First-principles data

| crystal | space group | system | method | remark | result |
|---|---|---|---|---|---|
| VW2Cr3 (110) | P4/mmm, no. 123 | 8.4 Å slab | HSE | - | computed band gap 0.0 eV |
| In6PAs5 | R3, no. 146 | neutral As vacancy (VAs) (site 3 of 3), supercell size: 48 atoms, reference: pure elements | r2SCAN+D4 | doubtful: it includes the strain energy of another functional's geometry | formation energy 3.1 eV |
| AuGeP2 | I-42d | neutral P vacancy, 32-atom cell, from the pure elements | WC | doubtful: it includes the strain energy of another functional's geometry | formation energy 1.3 eV |
| Zr4RuRh (110) | P4/mmm, no. 123 | 9.3 Å slab | rMS-RPBEl | doubtful: it includes the strain energy of another functional's geometry | surface energy 1.7 J/m² |
| SrGeV2O8 | C2/m | (100) surface, 8.4 Å film | HSE | - | electron affinity 5.0 eV |
| Ca2AlO4 | I4/mmm, no. 139 | neutral interstitial Ca (Ca_{i}), simulation box of 35 atoms | r²SCAN | - | largest shift of a host atom 0.519 Å |
| NaLiTe | Pnma, no. 62 | P-on-Te substitution (PTe), on 1 of 8 sublattice sites | r²SCAN | - | computed widest gap near the Fermi level 2.636 eV; computed gap between filled and empty levels 0.216 eV |
| Ni3AuC | Pm-3m, no. 221 | Cu-on-Au substitution (CuAu), on 1 of 8 sublattice sites | r²SCAN | doubtful | net spin moment of the cell 4.809 μB |